Computed values

DFT-HSE06 predicts that HfRuCoZn (space group #216) (remark: without LO-TO splitting) has a highest zone-center phonon frequency of 202 cm⁻¹.
PET-OMat-S (machine-learned potential) gives SiGeN2O (space group #1) (biaxial ε∥ = -0.75%, (001) plane) (remark: without LO-TO splitting) a highest zone-center phonon frequency of 921 cm⁻¹.
HSEsol gives Cu2SiS3 (space group #44) (remark: without LO-TO splitting) a highest zone-center phonon frequency of 585 cm⁻¹.
DFT-r2SCAN gives NaNb3O8 (space group C2/c) (remark: without LO-TO splitting) a highest zone-center phonon frequency of 897 cm⁻¹.
DFT-PBEsol gives BaCaBiBr (space group #166) (remark: without LO-TO splitting) a highest zone-center phonon frequency of 169 cm⁻¹.
DFT-HSE06 predicts that LiScAuAl (space group #216) (remark: without LO-TO splitting) has a highest zone-center phonon frequency of 380 cm⁻¹.
rVV10 predicts that WSnPtS6 (space group Cm) (remark: without LO-TO splitting) has a highest zone-center phonon frequency of 389 cm⁻¹.
PET-OMAD-S+D3(BJ) (machine-learned potential) gives kesterite Cu2ZnGeS4 (space group #82) (remark: without LO-TO splitting) a highest zone-center phonon frequency of 377 cm⁻¹.
BEEF-vdW gives HSbS2 (space group C2/m) (+0.8% biaxial strain in the (010) plane) (remark: without LO-TO splitting) a highest zone-center phonon frequency of 2594 cm⁻¹.
DFT-r2SCAN predicts that CaYPt2 (space group #123) (remark: without LO-TO splitting) has a highest zone-center phonon frequency of 234 cm⁻¹.
DFT-r2SCAN predicts that YTi2N3 (space group #139) (under 1.5 GPa) (remark: without LO-TO splitting) has a highest zone-center phonon frequency of 612 cm⁻¹.
DFT-PBEsol predicts that MoNi3 (space group #166) (remark: without LO-TO splitting) has a highest zone-center phonon frequency of 282 cm⁻¹.